DFT results

Q: What does r²SCAN, from the optical spectrum give for Nb5Si3 [P63/mcm]?
A: The Drude plasma frequency is 2.38 eV.

Task: estimate the r²SCAN, from the optical spectrum result for PaPt2Al [Fm-3m].
Answer: Drude plasma frequency 4.81 eV

Task: estimate the r²SCAN, from the optical spectrum result for Fe4Zn5 [I4/mmm].
Answer: Drude plasma frequency 6.53 eV

Task: estimate the r²SCAN+rVV10, from the optical spectrum result for Sc2InS [P63/mmc].
Answer: Drude plasma frequency 3.44 eV